Calculated properties

Ir2Si [Pnma] by RPBE//rev-vdW-DF2 → heat of formation at 298 K from harmonic phonons -0.455 eV/atom
ScB12 [Fm-3m] by optB88-vdW//rev-vdW-DF2 (remark: not checked against measurements) → heat of formation at 298 K from harmonic phonons -0.239 eV/atom
tantalum pentoxide [C2/m] by RPBE//rev-vdW-DF2 (remark: not checked against measurements; has imaginary modes) → enthalpy of formation at 298 K from solid Ta and O2 gas at 1 bar (harmonic approximation) -2.668 eV/atom
aluminum diboride [P6/mmm] by optB88-vdW//rev-vdW-DF2 (remark: not checked against measurements) → heat of formation at 298 K from harmonic phonons -0.045 eV/atom
ZrZn [Pm-3m] by optB88-vdW//rev-vdW-DF2 (remark: not checked against measurements) → heat of formation at 298 K from harmonic phonons -0.297 eV/atom